* Mg at the coincidence interface of Cu(111) with C-terminated 3C-SiC(-1-1-1), one solute atom per 0.72 nm², matched at 13:9 surface cells, rotated by 13.9°, SiC strained by -1.4% and -1.4%: r2SCAN (remark: not checked against measurements; an idealized interface, with no sites tried inside the SiC; includes a transfer of charge that parted faces wouldn't have) E$_{seg}$^FS, solute from a bulk substitutional site in Cu to the SiC fracture surface (negative = binding) -2.06 eV
* Ta impurity at the Sigma 11 (332) symmetric tilt boundary about [1$\bar{1}$0] in fcc Cu, area per solute atom of 1.20 nm²: r2SCAN (remark: not checked against measurements) free surface segregation energy E$_{seg}$ (bulk Cu substitutional reference, most stable site on either fracture surface, exothermic negative) -0.21 eV
* Co at the coincidence interface of Cu(111) with Al-terminated wurtzite AlN(0001), one solute atom per 0.72 nm², matched at 13:9 surface cells, rotated by 13.9°, AlN strained by -2.2% and -2.2%: r2SCAN (remark: not checked against measurements; an idealized interface, with no sites tried inside the AlN; the host has moments that may be an artifact; the conductor would break within itself first) ΔE$_{seg}$ (free surface) for a solute moving from a bulk Cu substitutional site onto the Cu fracture surface, negative if bound 0.01 eV